First-principles data

non-crystalline In-Zn oxide of metal composition In:Zn = 1:3, Zn atom (bonded to 3 O at 1.86 to 1.98 Å), quenched sample no. 7, free of defects | r²SCAN (remark: such values missed their lab check; a learned potential made the glass) | quadrupole coupling C_Q of ⁶⁷Zn: 44.6 MHz | field-gradient asymmetry η: 0.66
amorphous Ga-Zn oxide (Ga:Zn = 1:2), Zn atom (bonded to 4 O; 3.21 Å from the defect) at an O vacancy holding one H (charge +1; as H on metal; the missing O was bonded to 2 Ga and 1 Zn; nearest metals Zn at 1.9 Å, Ga at 2.0 Å, Ga at 2.4 Å, Zn at 3.2 Å and Ga at 3.3 Å) | LAK on r2SCAN geometries (remark: such values missed their lab check; a learned potential made the glass) | quadrupole coupling C_Q of ⁶⁷Zn: 32.3 MHz
non-crystalline In-Zn oxide of metal composition In:Zn = 1:5, Zn atom (bonded to 4 O; 3.87 Å from the defect) at an O vacancy (charge +2; the missing O was bonded to 1 In and 3 Zn; nearest metals Zn at 2.2 Å, In at 2.3 Å, Zn at 2.3 Å, Zn at 2.5 Å and Zn at 3.3 Å) | HSE06 on r2SCAN geometries (remark: such values missed their lab check; a learned potential made the glass) | quadrupole coupling C_Q of ⁶⁷Zn: 24.6 MHz
non-crystalline Ga-Zn oxide of metal composition Ga:Zn = 1:1, Zn atom (bonded to 4 O; 3.03 Å from the defect) at interstitial H (charge +1; as a hydroxyl; nearest metals Ga at 2.3 Å, Ga at 2.3 Å, Zn at 2.4 Å, Ga at 2.7 Å and Zn at 3.0 Å) | r²SCAN (remark: such values missed their lab check; a learned potential made the glass; includes a lasting rearrangement of the glass; the sign means little, as η is near 1) | quadrupole coupling C_Q of ⁶⁷Zn: 20.2 MHz | field-gradient asymmetry η: 0.98
non-crystalline Ga-Zn oxide of metal composition Ga:Zn = 1:5, Zn atom (bonded to 5 O; 3.45 Å from the defect) at an O vacancy holding two H (charge 0; as two H on metals; the missing O was bonded to 1 Ga and 3 Zn; nearest metals Ga at 1.6 Å, Zn at 2.1 Å, Zn at 2.2 Å, Zn at 3.0 Å and Zn at 3.5 Å) | LAK on r2SCAN geometries (remark: such values missed their lab check; a learned potential made the glass; includes a lasting rearrangement of the glass) | quadrupole coupling C_Q of ⁶⁷Zn: -10.2 MHz
amorphous In-Zn oxide (In:Zn = 1:2), Zn atom (bonded to 4 O; 3.75 Å from the defect) at an O vacancy holding one H (charge +1; as H on metal; the missing O was bonded to 2 In and 1 Zn; nearest metals Zn at 1.8 Å, In at 2.0 Å, In at 2.3 Å, In at 3.2 Å and Zn at 3.5 Å) | HSE06 on r2SCAN geometries (remark: such values missed their lab check; a learned potential made the glass) | quadrupole coupling C_Q of ⁶⁷Zn: 19.4 MHz
amorphous oxide with a metal composition of In:Ga:Zn = 1:3:6, Zn atom (bonded to 4 O; 2.90 Å from the defect) at interstitial H (charge -1; as H on metal; nearest metals Zn at 1.7 Å, Ga at 1.7 Å, Zn at 2.5 Å, Zn at 2.9 Å and Zn at 3.1 Å) | LAK on r2SCAN geometries (remark: such values missed their lab check; a learned potential made the glass; usually not the lowest form at this charge) | quadrupole coupling C_Q of ⁶⁷Zn: 23.1 MHz
non-crystalline Ga-Zn oxide of metal composition Ga:Zn = 2:1, Zn atom (bonded to 4 O at 1.93 to 2.00 Å), quenched sample no. 5, free of defects | HSE06 on r2SCAN geometries (remark: such values missed their lab check; a learned potential made the glass; the sign means little, as η is near 1) | quadrupole coupling C_Q of ⁶⁷Zn: -8.6 MHz
amorphous oxide with a metal composition of In:Ga:Zn = 1:1:2, Zn atom (bonded to 4 O; 2.78 Å from the defect) at an O vacancy with one H 2.2 Å away (charge -1; as H on metal; the missing O was bonded to 2 Ga and 1 Zn; the metals nearest to the vacant site are Ga at 1.6 Å, Zn at 1.7 Å, Ga at 2.7 Å, Zn at 3.1 Å and Zn at 3.2 Å) | r²SCAN (remark: such values missed their lab check; a learned potential made the glass; metals trap two of the electrons, and in HSE06 such forms are almost never as stable as charge +1; includes a lasting rearrangement of the glass) | quadrupole coupling C_Q of ⁶⁷Zn: 10.8 MHz | field-gradient asymmetry η: 0.59
amorphous oxide with a metal composition of In:Ga:Zn = 2:1:3, Zn atom (bonded to 5 O at 2.00 to 2.14 Å), quenched sample no. 7, free of defects | HSE06 on r2SCAN geometries (remark: such values missed their lab check; a learned potential made the glass) | quadrupole coupling C_Q of ⁶⁷Zn: 7.8 MHz